Within HSE06, triclinic CaPbO₃ (P1̄) is found to have a computed minimum vertical gap between the valence and conduction bands of 1.60 eV and a computed electronic band gap E_g with SOC included of 1.61 eV.

monoclinic Ag₃F₈ (P2₁/c) was studied in HSE06, where its computed minimum vertical gap between the valence and conduction bands equals 2.49 eV.

tetragonal CuZn₂AlSe₄ (I4̄2m) was studied in HSE06, where its computed minimum vertical gap between the valence and conduction bands equals 2.25 eV and its computed electronic band gap E_g with SOC included equals 2.19 eV.

monoclinic KCrUO₆(NO₃) (P2₁/c) was studied in HSE06, where its computed minimum vertical gap between the valence and conduction bands equals 3.96 eV.

Within HSE06+D3, SbAsSe3 (Pnma) is found to have a computed minimum vertical gap between the valence and conduction bands of 0.97 eV, a computed electronic band gap E_g with SOC included of 0.89 eV, a crystallographic density D_x of 5.95 g/cm3 and an E_compound − E_competing phases of 19 meV per atom.

Within PBE0, HfSiO4 (I41/amd) is found to have a computed minimum vertical gap between the valence and conduction bands of 8.40 eV, a crystallographic density D_x of 6.94 g/cm3 and an E_compound − E_competing phases of -24 meV per atom. In the lab, it shows a density of 7 g/cm³ (tetragonal, 298 K).

Within HSE06, monoclinic MgZnSn₂As₂P₂ (C2) is found to have a computed minimum vertical gap between the valence and conduction bands of 1.34 eV and a computed electronic band gap E_g with SOC included of 1.27 eV.

Within HSE06, Mg2TaN3 (Cmc21) is found to have a computed minimum vertical gap between the valence and conduction bands of 4.33 eV and a computed electronic band gap E_g with SOC included of 4.14 eV.

Rb2TiBr4F2 (I4/mmm) was studied in HSE06+D3, where its computed minimum vertical gap between the valence and conduction bands equals 2.76 eV, its computed electronic band gap E_g with SOC included equals 2.69 eV, its crystallographic density D_x equals 3.82 g/cm3 and its E_compound − E_competing phases equals 35 meV per atom.

Within HSE06, orthorhombic MgCuAs (Pnma) is found to have a computed minimum vertical gap between the valence and conduction bands of 0.57 eV and a computed electronic band gap E_g with SOC included of 0.42 eV.

tetragonal CuPdO₂ (P4₂/mmc) was studied in r²SCAN, where its computed minimum vertical gap between the valence and conduction bands equals 1.13 eV.

rhombohedral HgNi₇C₃₂O₃₂ (R3) was studied in HSE06, where its computed minimum vertical gap between the valence and conduction bands equals 4.21 eV.

Within HSE06+D3, monoclinic SiAs₄Se₈ (C2) is found to have a computed minimum vertical gap between the valence and conduction bands of 1.65 eV, a computed electronic band gap E_g with SOC included of 1.62 eV, a crystallographic density D_x of 4.69 g/cm3 and an E_compound − E_competing phases of 69 meV per atom.

BaZn2O3 (Cmc21) was studied in HSEsol, where its computed minimum vertical gap between the valence and conduction bands equals 3.55 eV, its crystallographic density D_x equals 6.02 g/cm3 and its E_compound − E_competing phases equals 9 meV per atom.

Within HSE06, defect chalcopyrite CdIn₂Te₄ is found to have a computed minimum vertical gap between the valence and conduction bands of 1.66 eV and a computed electronic band gap E_g with SOC included of 1.35 eV. Measurements on it find a smallest direct gap of 1.25 eV and a band gap of 1.15 eV (indirect).

rock-salt MgSe (Fm-3m) was studied in HSE06, where its computed minimum vertical gap between the valence and conduction bands equals 3.52 eV and its computed electronic band gap E_g with SOC included equals 2.51 eV. In the lab, MgSe (zinc blende, F-43m) shows a band gap of 4.05 eV (300 K).

orthorhombic Tl₂S₅ (P2₁2₁2₁) was studied in HSE06, where its computed minimum vertical gap between the valence and conduction bands equals 2.55 eV and its computed electronic band gap E_g with SOC included equals 2.29 eV. Measurements on Tl2S5 (phase not stated) find a band gap of 1.5 eV.

tetragonal Ga₄GeSb₂Se (I4̄) was studied in HSE06, where its computed minimum vertical gap between the valence and conduction bands equals 0.89 eV and its computed electronic band gap E_g with SOC included equals 0.72 eV.

Within HSE06, Sr9Cu2Zn4O14 (C2/m) is found to have a computed minimum vertical gap between the valence and conduction bands of 3.68 eV.

Cu2MgSiTeSe3 (Cm) was studied in HSE06, where its computed minimum vertical gap between the valence and conduction bands equals 1.81 eV, its computed electronic band gap E_g with SOC included equals 1.73 eV, its crystallographic density D_x equals 4.78 g/cm3 and its E_compound − E_competing phases equals 23 meV per atom.

Within HSE06, Ba2La2Se5 (Cmcm) is found to have a computed minimum vertical gap between the valence and conduction bands of 2.29 eV and a computed electronic band gap E_g with SOC included of 2.13 eV.

Within HSE06, orthorhombic PrGaO₃ (Pnma) (remark: 4f levels left out) is found to have a computed minimum vertical gap between the valence and conduction bands of 5.56 eV and a computed electronic band gap E_g with SOC included of 5.52 eV.

wolframite-type InTaO₄ was studied in HSE06, where its computed minimum vertical gap between the valence and conduction bands equals 5.49 eV and its computed electronic band gap E_g with SOC included equals 5.31 eV.

Within r²SCAN, tetragonal ordered CdSe₀.₅S₀.₅ (P4̄m2) is found to have a computed minimum vertical gap between the valence and conduction bands of 1.22 eV.

tetragonal CuIn₂PS₂ (I4̄m2) was studied in HSE06, where its computed minimum vertical gap between the valence and conduction bands equals 1.01 eV and its computed electronic band gap E_g with SOC included equals 1.01 eV.

Within HSE06, trigonal ordered Sn₀.₂₅Ge₀.₇₅O₂ (P3₂21) is found to have a computed minimum vertical gap between the valence and conduction bands of 4.68 eV.

Within HSE06, BaCO3 (R3m) is found to have a computed minimum vertical gap between the valence and conduction bands of 6.59 eV.

triclinic Cu₄Mo₅O₁₇ (P1̄) was studied in HSE06, where its computed minimum vertical gap between the valence and conduction bands equals 1.70 eV and its computed electronic band gap E_g with SOC included equals 1.66 eV.

triclinic Ag₁₆Cd₇RuSi₈O₃₂ (P1) was studied in HSE06, where its computed minimum vertical gap between the valence and conduction bands equals 1.19 eV.

monoclinic Li₂FeCrO₄ (C2/m) was studied in r²SCAN+U, where its computed minimum vertical gap between the valence and conduction bands equals 1.51 eV.

Within HSE06, iseite (Mn₂Mo₃O₈) is found to have a computed minimum vertical gap between the valence and conduction bands of 2.46 eV.

tetragonal PrTeCl (P4/nmm) was studied in HSE06 (remark: 4f levels left out), where its computed minimum vertical gap between the valence and conduction bands equals 1.01 eV.